Simulation summary

| formula | space group | case | functional | density of states within about 0.4 eV of the Fermi level [states/eV per atom] |
|---|---|---|---|---|
| Sr2Pd2In | C2/c | Ag_Pd, 8.33% Ag-doped | PBE | 0.496 |